Computed values

## MgLa2Ni3Sb4 [P-4m2], neutral Ni vacancy (5-fold site), 30-atom cell, from the pure elements
r²SCAN+rVV10 results
remark: doubtful: it includes the strain energy of another functional's geometry
formation energy: 0.40 eV